formula  space group  case  functional  remark  result  measured
orthorhombic Ag2 Co5 Ni3  Amm2, no. 38  -  SevenNet-l3i5 (machine-learned potential)  -  shear modulus (VRH average) 26.50 GPa; Hill-averaged Young's modulus 75.39 GPa; Hill-averaged Poisson ratio 0.422; polycrystalline longitudinal elastic wave velocity vl 4.634 km s⁻¹; transverse wave speed cT in a polycrystalline solid 1.699 km s⁻¹; θD^el 248.0 K  -
In4BiTe3  I4/mmm  -  HISS  -  calculated band gap 0.00 eV  -
L12 Fe3Ga  -  uniaxial strain ∥ [110]: +1%  DFT-LDA  -  electronic DOS in a window of about ±0.2 eV centered on the Fermi energy 0.613 states/eV per atom; average band velocity magnitude at EF 2.497 10⁵ m/s; spin polarization P close to the Fermi level -6.56 %; maximum atom-resolved spin moment 2.255 μ_B  unstrained Fe3Ga (Fm-3m): ordered moment 1.5 μB (for Fe, 298 K, site A)
tetragonal C4 Mo4 U1  I4/m, no. 87  -  optB88-vdW  -  electronic DOS in a window of about ±0.2 eV centered on the Fermi energy 0.809 states/eV per atom  -
Hf6Bi2P  P-62m  -  DFT-LDA  -  electronic DOS in a window of about ±0.2 eV centered on the Fermi energy 0.724 states/eV per atom  -
Na2CuF4  P21/c  +2.4% biaxial strain in the (010) plane, other dimensions held  DFT (PBEsol)  -  net spin moment 0.14 Bohr magnetons per atom  -
triclinic Pd1 Pt1 S1 Se3  P1, no. 1  -  r2SCAN+D3(BJ)  -  average volume per atom 21.6 Å3/atom  -
tetragonal S2 Se2 Sn1 Zr1  P-4, no. 81  under an applied pressure of 6 GPa  DFT (PBEsol)  -  average volume per atom 23.5 Å3/atom  -
trigonal Au1 Cu1 Pd2 Sn4  P-3m1, no. 164  -  DFT (PBEsol)  -  average volume per atom 20.0 Å3/atom  -
trigonal As1 Hg1 P1  P3m1, no. 156  -  DFT (PBEsol)  -  incompressibility 23 GPa  -
tetragonal Co3 Fe3 Ni1  I4mm, no. 107  +2.4% biaxial strain parallel to (110), zero out-of-plane strain  DFT (r2SCAN)  doubtful: the average over energy may be far from the value at the Fermi level itself, and can even change the other way  electronic DOS in a window of about ±0.2 eV centered on the Fermi energy 0.680 states/eV per atom  -
Sc4SiPS2  Fmmm  -  optB88-vdW  -  electronic DOS in a window of about ±0.4 eV centered on the Fermi energy 0.287 states/eV per atom  -
triclinic Hf1 S5 Te1 Zr2  P1, no. 1  P1 site ordering, fraction of unlike pairs = 56%  B1WC  doubtful: it includes the strain energy of another functional's geometry  relative energy taking the P1 atomic ordering with 67% unlike-species pairs as zero 0.495 meV per atom  -
monoclinic Ga6 In1 N4 Sb3  Cm, no. 8  -  DFT (PBEsol)  -  calculated band gap 0.00 eV  -
Cs2NaFeI6  P-3m1  -  DFT-LDA  doubtful: it includes the strain energy of another functional's geometry  ΔHf -1.18 eV per atom  -
orthorhombic Ir10 V1 W1  Imm2, no. 44  -  DFT (PBEsol)  -  ΔHf -0.24 eV per atom  -